Crystal & Symmetry & Case & Theory & Remark & Result & experimental value \\
\hline
CrNb$_{2}$Si$_{6}$ & C222 & - & r²SCAN+rVV10 & - & D(E) averaged from about 0.2 eV below to about 0.2 eV above E$_{F}$ 0.387 states/eV per atom & - \\
PtRu$_{11}$ & Pmm2 & - & r2SCAN & - & D(E) averaged from about 0.4 eV below to about 0.4 eV above E$_{F}$ 0.839 states/eV per atom & - \\
ferrous telluride (FeTe) & F-43m & - & LAK & not the ground state & D(E) averaged from about 0.4 eV below to about 0.4 eV above E$_{F}$ 1.173 states/eV per atom; near-E$_{F}$ spin polarization -76.14 %; maximum site-projected spin moment 3.357 μB & FeTe (P4/nmm): ordered moment = 2 μB (for Fe, approximate, slightly off-stoichiometric) \\
orthorhombic Al4 Er1 Ni1 & #63 & - & PBE & - & atomic volume 17.1 Å³ per atom & - \\
SnTiSr$_{2}$O$_{6}$ & I4/m & - & SevenNet-0+D3(BJ) (machine-learned potential) & - & ΔH$_{f}$ -2.83 eV per atom & - \\
rock-salt scandium(III) nitride & - & - & PBEsol & doubtful & average nearest-neighbour interatomic distance 2.232 Å; average nearest-neighbor distance at the 6-coordinate Sc site 2.232 Å & - \\
chalcopyrite silver selenogallate & - & with the lattice vectors of NaGaSe$_{2}$ & r2SCAN & - & CBM effective mass 0.09 m_e & - \\
PdPtTe$_{4}$ & P2$_{1}$/c & +1.2% strain applied along the [001] axis & r2SCAN & - & E(ε) − E(0) 0.749 meV per atom; applied uniaxial stress (σ > 0 for tension) 0.790 GPa & - \\